According to PET-OMAD-S+D3(BJ) (machine-learned potential), the GaAlSb2 (100) surface (P-4m2) (10.9 Å film) has a surface energy σ of 0.8 J/m². At the DFT (PBEsol) level, the AlBN2 (11-20) surface (P3m1) (8.6 Å film) shows a surface energy σ of 1.1 J/m². At the HSE06 hybrid DFT level, the rock-salt KCl (001) surface (9.4 Å film) shows a conduction band minimum below the vacuum level of 1.0 eV. Experiment gives KCl (Fm-3m) an electron affinity of 0.38 eV (single crystal, additively coloured crystal with K colloids, 300-450 C, assuming metal work function 2.2 eV, electronic conductivity temperature dependence). At the DFT (PBEsol) level, CaMgC2N4 (C2/m) shows a formation enthalpy of -0.8 eV/atom.